First-principles data

an O vacancy near the interface of amorphous La2O3 on amorphous SiO2, 0.5 Å into the amorphous La2O3 from interface 1, at a site bonded to 2 La + 1 Si by HISS (remark: one site in one model; not converged with the cell's size; the same calculation in HSE06 missed its lab check) -> ε(+1/0) − E_VBM, a-La2O3 2.63 eV
V_O defect in the interface region of a-La2O3 on a-HfO2, 1.3 Å into the amorphous HfO2 from interface 1, at a site bonded to 3 Hf + 1 La by HSE06 (remark: one site in one model; a metastable level; the glass itself may hold the carrier; the defect moves or rebonds away from this site; a nearby site is lower; a lower state of another sort isn't counted; includes a wider rearrangement of the stack; a lower structure may be missing; this method missed its lab check) -> ε(+2/+1) − E_VBM, a-La2O3 4.38 eV, (+2/+1) charge transition level below the CBM of amorphous La2O3 0.34 eV, ε(+2/+1) − E_VBM, a-HfO2 5.06 eV, (+2/+1) charge transition level below the CBM of amorphous HfO2 0.49 eV